DFT results

Formula, Method, VBM of the film relative to the substrate [eV], CBM of the film relative to the substrate [eV]
P4̄m2 InGaP₂ (112) [zincblende (110)]/Pnma BaCu₂Se₂ (100) heterojunction, r2SCAN+rVV10 with HSE06 band edges, -0.0654, 0.0254
P2₁/m HfS₃ (001)/I4̄2m Zr₃GeO₈ (001) heterojunction, r2SCAN+rVV10 with HSE06 band edges, 1.66, -2.11